Crystal	System	Theory	Remark	Energy of the proposed path's top above the separately adsorbed products [eV]
SiH2Cl2* → SiHCl2* + H* on Br-precovered, Si-terminated TaSi2(10-12) (7.9 Br/nm²)	1.53 nm² of surface per periodic cell	optB88-vdW//rev-vdW-DF2	the same calculation in rev-vdW-DF2 missed its lab check on clean surfaces' barriers; the surface itself rearranges; the layer rearranges into a higher form than its reference, and a lower one may exist; the layer has a lower arrangement that the search missed; may include a further rebuilding of the surface; the barrier may be far too high, as the top wasn't joined to the reactant; no saddle, as the path falls straight to the products	1.21
reaction SiH4* → SiH3* + H* on Si-terminated MnP-type RhSi(011) (axes b < a < c) precovered with 4.4 PF3 per nm²	1.58 nm² of surface per periodic cell	rev-vdW-DF2	this method missed its lab check on clean surfaces' barriers; no saddle was found on the path	0.45